Calculated properties

DFT (r2SCAN) predicts that a (100)-oriented surface of CuPt5 [No. 12] (17.4-Å-thick slab) has a near-Fermi-level density of states (DOS, window half-width ≈ 0.2 eV) of 1.142 states/eV per atom. DFT (r2SCAN) gives CuAuSn [F-43m] a near-Fermi-level density of states (DOS, window half-width ≈ 0.2 eV) of 0.331 states/eV per atom and an avg. Fermi velocity vF of 12.50 10⁵ m/s. DFT (r2SCAN) gives a (001)-oriented surface of BaGe3Sr [No. 63] (10.5-Å-thick slab) a near-Fermi-level density of states (DOS, window half-width ≈ 0.2 eV) of 0.384 states/eV per atom. hybrid DFT (HSE06) predicts that a (100)-oriented surface of CHf2N2Nb [No. 107] (9.5-Å-thick slab) has a near-Fermi-level density of states (DOS, window half-width ≈ 0.2 eV) of 0.342 states/eV per atom. hybrid DFT (HSE06) predicts that a (101)-oriented surface of Ge2W [No. 139] (12.3-Å-thick slab) has a near-Fermi-level density of states (DOS, window half-width ≈ 0.2 eV) of 0.323 states/eV per atom. DFT (PBEsol) predicts that a (110)-oriented surface of AgCoCu [No. 12] (10.1-Å-thick slab) has a near-Fermi-level density of states (DOS, window half-width ≈ 0.2 eV) of 0.811 states/eV per atom, a spin polarization near the Fermi level of -60.42 % and a maximum local spin moment of 1.828 μ_B. hybrid DFT (HSE06) predicts that a film, in (100) orientation, of BiGe2HfO8 (~10 Å thick) has a near-Fermi-level density of states (DOS, window half-width ≈ 0.2 eV) of 0.159 states/eV per atom. DFT (PBEsol) predicts that a film, in (101) orientation, of HfMg2Zn3 (~12 Å thick ({310} of the parent cubic lattice), outermost Mg replaced by Li) has a near-Fermi-level density of states (DOS, window half-width ≈ 0.2 eV) of 0.541 states/eV per atom. vdW-DF2 predicts that the (11-20) surface of Co3NiCu2 [P-6m2] (7.4 Å film) has a near-Fermi-level density of states (DOS, window half-width ≈ 0.2 eV) of 0.973 states/eV per atom, a spin polarization near the Fermi level of -64.58 % and a maximum local spin moment of 1.886 μ_B. DFT (PBEsol) gives a (010)-oriented surface of AsBi2La4N2 [No. 12] (4.2-Å-thick slab) a near-Fermi-level density of states (DOS, window half-width ≈ 0.2 eV) of 0.751 states/eV per atom. TM predicts that the (100) surface of Pt2NiZn [I4/mmm] (9.7 Å film) has a near-Fermi-level density of states (DOS, window half-width ≈ 0.2 eV) of 0.814 states/eV per atom, a spin polarization near the Fermi level of -52.87 % and a maximum local spin moment of 0.869 μ_B. hybrid DFT (HSE06) predicts that Al2Au7Cu [No. 139] has a near-Fermi-level density of states (DOS, window half-width ≈ 0.2 eV) of 0.244 states/eV per atom. EV93 predicts that AuPt [No. 65] has a near-Fermi-level density of states (DOS, window half-width ≈ 0.2 eV) of 0.561 states/eV per atom and an avg. Fermi velocity vF of 6.992 10⁵ m/s. hybrid DFT (HSE06) gives the (010) surface of Bi3TeSe3 [P21/m] (6.1 Å film) a near-Fermi-level density of states (DOS, window half-width ≈ 0.2 eV) of 0.216 states/eV per atom. hybrid DFT (HSE06) gives a (100)-oriented surface of Mg3Rh2Zn4 [No. 12] (4.2-Å-thick slab) a near-Fermi-level density of states (DOS, window half-width ≈ 0.2 eV) of 0.436 states/eV per atom. hybrid DFT (HSE06) predicts that a film, in (001) orientation, of Sc2Y3 (~8 Å slab cut parallel to the {11-21} planes of the hexagonal parent structure) has a near-Fermi-level density of states (DOS, window half-width ≈ 0.2 eV) of 1.321 states/eV per atom. hybrid DFT (HSE06) gives the (100) surface of Au4Cu4In [I4/m] (12.1 Å film) (remark: doubtful) a near-Fermi-level density of states (DOS, window half-width ≈ 0.2 eV) of 0.311 states/eV per atom. DFT (PBEsol) predicts that the (11-20) surface of La3N2S [P-3m1] (7.6 Å film) has a near-Fermi-level density of states (DOS, window half-width ≈ 0.2 eV) of 0.478 states/eV per atom. DFT (PBEsol) predicts that a (100)-oriented surface of Mo3Ta4 [No. 12] (15.2-Å-thick slab) has a near-Fermi-level density of states (DOS, window half-width ≈ 0.2 eV) of 0.793 states/eV per atom. rev-vdW-DF2 predicts that a sheet of Zr2TaSnSe8 [Pm] (2 layers) has a near-Fermi-level density of states (DOS, window half-width ≈ 0.2 eV) of 0.263 states/eV per atom. hybrid DFT (HSE06) predicts that a (010)-oriented surface of Al6Co5Fe [No. 65] (12.0-Å-thick slab) has a near-Fermi-level density of states (DOS, window half-width ≈ 0.2 eV) of 0.241 states/eV per atom. DFT (PBEsol) predicts that GaNiV4 [No. 65] has a near-Fermi-level density of states (DOS, window half-width ≈ 0.2 eV) of 0.725 states/eV per atom, a G_Hill of 77.65 GPa, a VRH Young's modulus of 205.6 GPa, a Poisson's ratio from the Hill-averaged bulk and shear moduli of 0.324, a longitudinal wave velocity of the polycrystalline aggregate of 6.383 km s⁻¹ and an aggregate shear-wave velocity VS of 3.257 km s⁻¹. BLYP predicts that a film, in (100) orientation, of NiS2 (~9 Å thick, outermost S replaced by Te) has a near-Fermi-level density of states (DOS, window half-width ≈ 0.2 eV) of 0.667 states/eV per atom. r²SCAN+rVV10 predicts that a (001)-oriented surface of CoGe2Zr3 [No. 62] (10.4-Å-thick slab) has a near-Fermi-level density of states (DOS, window half-width ≈ 0.2 eV) of 0.748 states/eV per atom. MVS predicts that FeIr2Mg [No. 225] has a near-Fermi-level density of states (DOS, window half-width ≈ 0.2 eV) of 0.303 states/eV per atom, an avg. Fermi velocity vF of 6.865 10⁵ m/s, a spin polarization near the Fermi level of 31.79 % and a maximum local spin moment of 3.409 μ_B. HSE12s gives a (101)-oriented surface of Fe2Ni2PdPt [No. 123] (10.2-Å-thick slab) (remark: doubtful: the run may have ended in a false, metastable or unconverged electronic or spin state) a near-Fermi-level density of states (DOS, window half-width ≈ 0.2 eV) of 0.334 states/eV per atom, a spin polarization near the Fermi level of -20.72 % and a maximum local spin moment of 3.517 μ_B. DFT (PBEsol) gives a film, in (001) orientation, of Nb (~14 Å thick, outermost Nb replaced by Ti) a near-Fermi-level density of states (DOS, window half-width ≈ 0.2 eV) of 1.398 states/eV per atom, a spin polarization near the Fermi level of 5.59 % and a maximum local spin moment of 0.757 μ_B. DFT (PBEsol) predicts that a (110) film of Sc2ZnGa (about 9 Å thick, with Au for the outermost Ga) has a near-Fermi-level density of states (DOS, window half-width ≈ 0.2 eV) of 0.805 states/eV per atom. DFT (r2SCAN) gives TaCuZn2 [P4/mmm] a near-Fermi-level density of states (DOS, window half-width ≈ 0.2 eV) of 0.358 states/eV per atom and an avg. Fermi velocity vF of 6.981 10⁵ m/s. HISS gives a sheet of AuSb2S2 [P21/m] (2 layers) (remark: doubtful: the k-mesh, or the interpolation on it, may be too coarse) a near-Fermi-level density of states (DOS, window half-width ≈ 0.2 eV) of 0.152 states/eV per atom. HSEsol gives a (101) film of NbPd (about 9 Å thick ({111} on the underlying cubic axes), with Ta for the outermost Nb) a near-Fermi-level density of states (DOS, window half-width ≈ 0.2 eV) of 0.609 states/eV per atom. rMS-RPBEl gives a (101) film of IrAuSn4 (about 11 Å thick ({111} on the underlying cubic axes), with In for the outermost Sn) a near-Fermi-level density of states (DOS, window half-width ≈ 0.2 eV) of 0.495 states/eV per atom.